Calculated properties

compound	system	functional	remark	result
bare TiN(100)	reaction Si(nPr)Cl3 → SiC3H7Cl2* + Cl* (Si(nPr)Cl3 = trichloro(propyl)silane), 1.16 nm² cell, gas at 10 Pa	transition-state theory on rev-vdW-DF2//r²SCAN+rVV10	this method missed its lab check on sticking probabilities; its electronic state is in doubt	log10 of the rate constant of the reaction from the adsorbed state in s⁻¹ (250 °C) 2.2; log10 of the reverse rate constant in s⁻¹ (250 °C) -4.7; log10 of the reaction probability per collision (250 °C) -1.9
clean Ru(0001)	reaction Ru(tmm)(CO)3 → C7H5O3Ru* + H* (by C-H scission; Ru(tmm)(CO)3 = tricarbonyl(trimethylenemethane)ruthenium) at a full inhibitor layer of butanoic acid (bound by nPrCOOH → C4H7O2* + ½ H2; 6.3 per nm²), A = 1.57 nm², P = 10 Pa	transition-state theory on rev-vdW-DF2//r²SCAN+rVV10	not checked against measurements; from a constrained structure, not a true saddle; the inhibitors move aside, over an unknown barrier; with estimated vibrations	log10 of the rate constant of the reaction from the adsorbed state in s⁻¹ (250 °C) -57.6
bare W(110)	reaction Hf(MeCp)2Me(OMe) → Hf(MeCp)2(OMe)* + Me* (Hf(MeCp)2Me(OMe) = methoxo(methyl)bis(methylcyclopentadienyl)hafnium) at a full inhibitor layer of butanethiol (bound by BuSH → C4H9S* + ½ H2; 6.1 per nm²), 1.48 nm² cell, gas at 10 Pa	transition-state theory on optB88-vdW//r²SCAN+rVV10	not checked against measurements; from a constrained structure, not a true saddle; with estimated vibrations	log10 of the rate constant of the reaction from the adsorbed state in s⁻¹ (250 °C) -63.1
native oxide of Co metal (wurtzite CoO(0001) model, 5.7 bridging OH groups per nm²)	reaction Ru(tmm)(CO)3 → C7H5O3Ru* + H* (by C-H scission, and then H2O leaves to the gas; Ru(tmm)(CO)3 = tricarbonyl(trimethylenemethane)ruthenium) at a full inhibitor layer of 3-hexyne (bound by hexyne + H* → C6H11*; 2.8 per nm²), less one molecule per cell,, A = 1.40 nm², P = 10 Pa	transition-state theory on rev-vdW-DF2//r²SCAN+rVV10	not checked against measurements; from a constrained structure, not a true saddle; the highest top is that of the by-product's leaving; the true top may be higher; this method nearly closes the oxide's gap; with estimated vibrations	log10 of the rate constant of the reaction from the adsorbed state in s⁻¹ (250 °C) -3.0
clean Cu(111)	reaction [C4H9S]* + Si(OH)(OtBu)3 → OH* + [C4H9S]Si(OtBu)3 (Si(OH)(OtBu)3 = tris(tert-butoxy)(hydroxy)silane) at a full inhibitor layer of butanethiol (bound by BuSH → C4H9S* + ½ H2; 6.1 per nm²), A = 1.48 nm², P = 10 Pa	transition-state theory on optB88-vdW//r²SCAN+rVV10	not checked against measurements; a surface atom is drawn up, over an unknown barrier; an inhibitor lifts off the surface, over an unknown barrier; from a constrained structure, not a true saddle; with estimated vibrations	log10 of the rate constant of the reaction from the adsorbed state in s⁻¹ (250 °C) -26.7
adsorbate-free (010) face of NiSi (Miller indices referred to the Pnma cell with b shortest)	reaction Ru(EtCp)2 → C14H17Ru* + H* (by C-H scission; Ru(EtCp)2 = bis(ethylcyclopentadienyl)ruthenium), A = 1.13 nm², P = 10 Pa	transition-state theory on optB88-vdW//r²SCAN+rVV10	r2SCAN+rVV10 missed its lab check on sticking probabilities; a higher saddle may lie on the way; crowded by its periodic images; the adsorbed molecule has a nearly broken bond; the slab has a lower form; with estimated vibrations	log10 of the rate constant of the reaction from the adsorbed state in s⁻¹ (250 °C) 4.0
La2O3(0001) (hexagonal, hydroxylated, 10.0 OH/nm²)	reaction [C4H9S]* + HfCl4 → Cl* + [C4H9S]HfCl3 at a full inhibitor layer of butanethiol (bound by BuSH + OH* → C4H9S* + H2O; 5.8 per nm²), A = 1.20 nm², P = 10 Pa	transition-state theory on rev-vdW-DF2//r²SCAN+rVV10	not checked against measurements; a higher saddle may lie on the way; from a constrained structure, not a true saddle; other bonds change too; the slab has a lower form; the surface has many forms, and lower ones may exist; with estimated vibrations	log10 of the rate constant of the reaction from the adsorbed state in s⁻¹ (250 °C) -13.6
amorphous HfO2 film surface with an areal OH density of 6.7/nm²	reaction Hf(NMe2)4 → HfC8H24N4(H)* (in which the surface's O-H bond parts, with what it took from the surface in brackets; Hf(NMe2)4 = tetrakis(dimethylamido)hafnium) at a full inhibitor layer of (dimethylamino)dimethyl(3,3,3-trifluoropropyl)silane (bound by SiMe2(C2H4CF3)(NMe2) + H* → SiC5H10F3* + C2H7N; 1.7 per nm²), A = 1.19 nm², P = 10 Pa	transition-state theory on optB88-vdW//r²SCAN+rVV10	not checked against measurements; one patch of a glass that a learned potential made; with estimated vibrations	log10 of the rate constant of the reaction from the adsorbed state in s⁻¹ (250 °C) 3.4
amorphous RuO2 film on Ru(0001) bearing 3.8 OH/nm² (model of the native oxide on Ru)	reaction O-H* + Ru(EtCp)2 → O-Ru(EtCp)* + EtCpH (Ru(EtCp)2 = bis(ethylcyclopentadienyl)ruthenium) at a full inhibitor layer of pyridine (bound by pyridine → pyridine*; 1.9 per nm²), A = 1.57 nm², P = 10 Pa	transition-state theory on optB88-vdW//r²SCAN+rVV10	not checked against measurements; an unconfirmed saddle; its electronic state is in doubt; one patch of a glass that a learned potential made; the reference layer relaxed to a lower form; with estimated vibrations	log10 of the rate constant of the reaction from the adsorbed state in s⁻¹ (250 °C) -3.7
amorphous SiO2 film surface with an areal OH density of 4.1/nm²	reaction O-[C3H9Si]* + Mo(MeCp)(CO)2(NO) → O-Mo(CO)2(NO)* + [C3H9Si]MeCp (Mo(MeCp)(CO)2(NO) = dicarbonyl(methylcyclopentadienyl)(nitrosyl)molybdenum) at a full inhibitor layer of (dimethylamino)trimethylsilane (bound by SiMe3(NMe2) + H* → SiC3H9* + C2H7N; 2.8 per nm²), A = 1.45 nm², P = 10 Pa	transition-state theory on rev-vdW-DF2//r²SCAN+rVV10	not checked against measurements; from a constrained structure, not a true saddle; one patch of a glass that a learned potential made; the slab has a lower form; with estimated vibrations	log10 of the rate constant of the reaction from the adsorbed state in s⁻¹ (250 °C) -27.7
hydroxylated monoclinic ZrO2(-111), with 4.5 bridging OH per nm², carrying the product of O-H* + Ru(EtCp)(dmpd) → O-Ru(EtCp)* + Hdmpd	reaction Ru(EtCp)* + H2 → RuH* + EtCpH, A = 1.33 nm², P = 10 Pa	transition-state theory on optB88-vdW//r²SCAN+rVV10	not checked against measurements; a barrierless path may exist; from a constrained structure, not a true saddle; includes a rearrangement of the surface; with estimated vibrations	log10 of the rate constant of the reaction from the adsorbed state in s⁻¹ (250 °C) 9.5
a-MoO3 with 4.1 OH/nm² (Mo native oxide model)	reaction RuCp2 → Ru(C5H5)* + C5H5* (RuCp2 = bis(cyclopentadienyl)ruthenium), A = 1.46 nm², P = 10 Pa	transition-state theory on HSE06-D3(BJ)//r²SCAN+rVV10	r2SCAN+rVV10 missed its lab check on sticking probabilities; a higher saddle may lie on the way; a lower path may exist; a structure isn't fully relaxed; an electron probably moves on adsorption; its electronic state is in doubt; one patch of a glass that a learned potential made; the adsorbed molecule is an ion; the path was followed in a higher electronic state; the saddle covers only part of the step; with estimated vibrations	log10 of the rate constant of the reaction from the adsorbed state in s⁻¹ (250 °C) -23.3
OH/H-terminated Si0.5Ge0.5(100) (Si-OH and Ge-H on every dimer, alternating from side to side along the row)	reaction O-[C3H9Si]* + Ru(EtCp)2 → O-Ru(EtCp)* + [C3H9Si]EtCp (Ru(EtCp)2 = bis(ethylcyclopentadienyl)ruthenium) at a full inhibitor layer of (dimethylamino)trimethylsilane (bound by SiMe3(NMe2) + H* → SiC3H9* + C2H7N; 3.3 per nm²), A = 1.22 nm², P = 10 Pa	transition-state theory on ωB97M-V//r²SCAN+rVV10	not checked against measurements; from a constrained structure, not a true saddle; one random arrangement of the alloy; with estimated vibrations	log10 of the rate constant of the reaction from the adsorbed state in s⁻¹ (250 °C) -53.3
β-Si3N4(0001) surface terminated with 6.0 Si-H and 6.0 NH groups per nm²	reaction N-H* + Ru(dmbd)(CO)3 → N-Ru(CO)3(dmbd·H)* (Ru(dmbd)(CO)3 = tricarbonyl(2,3-dimethylbutadiene)ruthenium), A = 1.50 nm², P = 10 Pa	transition-state theory on ωB97M-V//r²SCAN+rVV10	r2SCAN+rVV10 missed its lab check on sticking probabilities; a lower path may exist; with estimated vibrations	log10 of the rate constant of the reaction from the adsorbed state in s⁻¹ (250 °C) -18.3
hydroxylated rutile SnO2(110), with 4.7 terminal OH and 4.7 bridging OH per nm²	reaction O-[C3H9Si]* + MoO2Cl2 → O-MoO2Cl* + [C3H9Si]Cl at a full inhibitor layer of (dimethylamino)trimethylsilane (bound by SiMe3(NMe2) + H* → SiC3H9* + C2H7N; 2.3 per nm²), A = 1.29 nm², P = 10 Pa	transition-state theory on optB88-vdW//r²SCAN+rVV10	not checked against measurements; an unconfirmed saddle; sensitive to the slab's thickness; with estimated vibrations	log10 of the rate constant of the reaction from the adsorbed state in s⁻¹ (400 °C) -4.4
a-Al2O3 with 7.2 F/nm²	reaction F* + Hf(NEtMe)4 → NEtMe* + HfF(NEtMe)3 (Hf(NEtMe)4 = tetrakis(ethylmethylamido)hafnium), A = 2.22 nm², P = 10 Pa	transition-state theory on HSE06-D3(BJ)//r²SCAN+rVV10	r2SCAN+rVV10 missed its lab check on sticking probabilities; a lower path may exist; includes a rearrangement of the surface; one patch of a glass that a learned potential made; the saddle may be that of another motion; the slab has a lower form; with estimated vibrations	log10 of the rate constant of the reaction from the adsorbed state in s⁻¹ (250 °C) -12.1
NH2/H-terminated Si(100)-(2×1) (one of each per dimer, all NH2 on the same side of the dimer row)	reaction N-H* + HfCp(NMe2)3 → N-Hf(NMe2)3* + CpH (HfCp(NMe2)3 = (cyclopentadienyl)tris(dimethylamido)hafnium), A = 1.18 nm², P = 10 Pa	transition-state theory on rev-vdW-DF2//r²SCAN+rVV10	this method missed its lab check on sticking probabilities; a higher saddle may lie on the way; crowded by its periodic images; with estimated vibrations	log10 of the rate constant of the reaction from the adsorbed state in s⁻¹ (250 °C) -3.1
NiAl(110) (clean surface)	reaction Hf(NMe2)4 → Hf(NMe2)3* + NMe2* (Hf(NMe2)4 = tetrakis(dimethylamido)hafnium) at a full inhibitor layer of butanethiol (bound by BuSH → C4H9S* + ½ H2; 6.5 per nm²), A = 0.92 nm², P = 10 Pa	transition-state theory on optB88-vdW//r²SCAN+rVV10	not checked against measurements; a surface atom is drawn up, over an unknown barrier; an inhibitor lifts off the surface, over an unknown barrier; an unconfirmed saddle; crowded by its periodic images; includes a rearrangement of the surface; with estimated vibrations	log10 of the rate constant of the reaction from the adsorbed state in s⁻¹ (250 °C) -7.4
clean Mo(110)	reaction Mo(PhEt)2 → C16H19Mo* + H* (by C-H scission; Mo(PhEt)2 = bis(ethylbenzene)molybdenum) at a full inhibitor layer of butylphosphonic acid (bound by BuPO3H2 → PC4H10O3* + ½ H2; 5.9 per nm²), less one molecule per cell,, A = 1.54 nm², P = 10 Pa	transition-state theory on r²SCAN+rVV10	not checked against measurements; a structure isn't fully relaxed; from a constrained structure, not a true saddle; the reference layer relaxed to a lower form; with estimated vibrations	log10 of the rate constant of the reaction from the adsorbed state in s⁻¹ (250 °C) -32.3
bare Co(0001)	reaction CoCp(CO)2 → Co(CO)2* + C5H5* (CoCp(CO)2 = dicarbonyl(cyclopentadienyl)cobalt) at a full inhibitor layer of (dimethylamino)trimethylsilane (bound by SiMe3(NMe2) → SiC5H14N* + ½ H2; 2.0 per nm²), less one molecule per cell,, 1.47 nm² cell, gas at 10 Pa	transition-state theory on rev-vdW-DF2//r²SCAN+rVV10	not checked against measurements; from a constrained structure, not a true saddle; other bonds change too; with estimated vibrations	log10 of the rate constant of the reaction from the adsorbed state in s⁻¹ (250 °C) 1.5